First-principles data

| compound | symmetry | system | method | remark | result | measured |
|---|---|---|---|---|---|---|
| tetragonal Ca4ZnO5 | I4, tetragonal | +5.4% shear, axes [001] and [110] | MACE-MPA-0+D3(BJ) (machine-learned potential) | - | energy relative to the unstrained cell 8.281 meV/atom; shear stress 3.821 GPa | - |
| B8 MgTe | - | +3% (11-20) biaxial strain, out-of-plane dimension fixed | r2SCAN | - | lowest optical phonon at the zone centre (negative if imaginary) 81.04 cm⁻¹; mean electronic relative permittivity 7.583; long-wavelength refractive index (mean over directions) 2.754 | - |
| cubic MgCuNiAl | F-43m, cubic | - | LAK | - | density of states within about 0.2 eV of the Fermi level 0.363 states/eV per atom; mean Fermi velocity 8.540 10⁵ m/s | - |
| Zr3TiN | Pm-3m | - | WC | - | volume 17.8 Å³ per atom | - |
| tetragonal Ti2GaSn | I-4m2, tetragonal | - | r2SCAN | - | computed band gap 0.00 eV | - |
| CaMg5As4 | P-3m1 | -4.5% biaxial strain in the (10-10) plane | PBEsol | - | energy relative to the unstrained cell 29.75 meV/atom; mean in-plane stress, positive in tension -5.114 GPa | - |
| tetragonal Pd2Au | I4/mmm, tetragonal | - | r2SCAN+SOC | - | volume 15.7 Å³ per atom | - |
| hexagonal Ir2Cu3Al3 | P-62m, hexagonal | - | LDA | doubtful: it includes the strain energy of another functional's geometry | energy of formation -0.39 eV per atom | - |
| Ir4Ni | R-3m | -3% biaxial strain in the (0001) plane | r2SCAN+rVV10 | - | volume 12.9 Å³ per atom | - |
| hexagonal Ag3Ga | P-6m2, hexagonal | - | LDA | - | volume 15.9 Å³ per atom | - |
| MgHgZnSe3 | P3m1 | -3% biaxial strain in the (11-20) plane, other dimensions held | HSE06 | - | mean distance to the nearest neighbour 2.485 Å; shortest distance from Se to its first shell of neighbours 2.418 Å; longest distance from Se to its first shell of neighbours 2.603 Å | - |
| tetragonal ordered In0.5Al0.5Te | I4/mcm, tetragonal | - | PET-OMAD-S (machine-learned potential) | - | bulk modulus 26 GPa | - |
| Ag2In | Fd-3m | - | HISS | - | density of states within about 0.2 eV of the Fermi level 0.254 states/eV per atom | - |
| rhombohedral K3RbBeAs2 | R3m, rhombohedral | - | r2SCAN+D3(BJ) | - | static permittivity 7.6 | - |
| cubic Ba3SiO5 | P-43m, cubic | - | MACE-MPA-0+D3(BJ) (machine-learned potential) | - | longitudinal speed of sound in a polycrystal 4.770 km/s; transverse speed of sound in a polycrystal 2.494 km/s; elastic Debye temperature 313.0 K | - |
| orthorhombic InGaAl3N5 | Imm2, orthorhombic | - | LDA | - | mean electron mass 0.26 electron masses | - |
| Ti5WCu2 | I4/mmm | - | r2SCAN+SOC | - | density of states within about 0.2 eV of the Fermi level 1.225 states/eV per atom | - |
| rutile GeO2 | P42/mnm | +6.75% shear strain between [001] and [110] | AM05 | - | computed band gap 1.44 eV | unstrained GeO2 (rutile, P42/mnm): band gap = 4.6 eV |
| tetragonal Ta2W2Ag | I4/mmm, tetragonal | - | vdW-DF2 | doubtful: it relaxed to a cell whose proportions differ from the given one's by over 8%; without LO-TO splitting | top optical phonon 193 cm⁻¹ | - |
| rhombohedral Y6MoO12 | R-3, rhombohedral | - | r2SCAN | - | lowest optical phonon at the zone centre (negative if imaginary) 111.7 cm⁻¹; mean electronic relative permittivity 4.457; long-wavelength refractive index (mean over directions) 2.111; birefringence (extraordinary less ordinary index) -0.057 | - |
| tetragonal ordered MgTe0.5Se0.5 | P4/mmm, tetragonal | (3+3) SL | MS-PBEl | - | volume 23.9 Å³ per atom | - |
| hexagonal HfZrCSe | P-6m2, hexagonal | - | PBEsol | - | volume 15.7 Å³ per atom | - |
| orthorhombic BaPd2Pt2Ag | Imm2, orthorhombic | - | HSE06 | - | density of states within about 0.2 eV of the Fermi level 0.328 states/eV per atom | - |
| trigonal Y2HfN3 | P-3m1, trigonal | - | PET-OMAD-S (machine-learned potential) | - | elastic constant C44 150.4 GPa; Poisson's ratio (Hill average) 0.218; longitudinal speed of sound in a polycrystal 6.729 km/s; transverse speed of sound in a polycrystal 4.039 km/s; elastic Debye temperature 563.9 K | - |